DFT-r2SCAN run on RbNaAl2Si2 (P4mm) finished: lightness (L*) = 69, a* = 3, CIELAB yellow-blue coordinate b* = -6, CIE 1976 a,b chroma = 7
DFT-r2SCAN run on Sc3Ir2Si4 (C2/m, #12) finished: lightness (L*) = 75, a* = 0.00, CIELAB yellow-blue coordinate b* = 2, CIE 1976 a,b chroma = 2
DFT-r2SCAN run on Sc5Cu2Ga5 (C2/m) finished: lightness (L*) = 78, a* = 0.00, CIELAB yellow-blue coordinate b* = 0.00, CIE 1976 a,b chroma = 1
DFT-r2SCAN run on Sc7Ir2Te2 (Imm2, #44) finished: lightness (L*) = 69, a* = 4, CIELAB yellow-blue coordinate b* = 2, CIE 1976 a,b chroma = 5
DFT-r2SCAN run on Fe3Co4Ir (P4/mmm, #123) finished: lightness (L*) = 79, a* = 2, CIELAB yellow-blue coordinate b* = 3, CIE 1976 a,b chroma = 4
DFT-r2SCAN run on Ti6IrTe2 (P-62m, #189) finished: lightness (L*) = 78, a* = 4, CIELAB yellow-blue coordinate b* = 3, CIE 1976 a,b chroma = 5
DFT-r2SCAN run on Sr2RhZn3Sn4 (P-4m2, #115) finished: lightness (L*) = 80, a* = -6, CIELAB yellow-blue coordinate b* = 5, CIE 1976 a,b chroma = 8
DFT-r2SCAN run on Sc3Pd4Al2 (P-3m1, #164) finished: lightness (L*) = 73, a* = 8, CIELAB yellow-blue coordinate b* = 8, CIE 1976 a,b chroma = 11
DFT-r2SCAN run on ordered LaMg0.5Zn1.5Ag2 (P-4m2, #115) finished: lightness (L*) = 84, a* = 0.00, CIELAB yellow-blue coordinate b* = 11, CIE 1976 a,b chroma = 11
DFT-r2SCAN run on AcIrSbO (P4/nmm, #129) finished: lightness (L*) = 67, a* = -3, CIELAB yellow-blue coordinate b* = 12, CIE 1976 a,b chroma = 13
DFT-r2SCAN run on MnPdAu2 (P4/mmm) finished: lightness (L*) = 78, a* = 0.00, CIELAB yellow-blue coordinate b* = 5, CIE 1976 a,b chroma = 5
DFT-r2SCAN run on CaLaGa2 (Amm2) finished: lightness (L*) = 77, a* = -3, CIELAB yellow-blue coordinate b* = -1, CIE 1976 a,b chroma = 3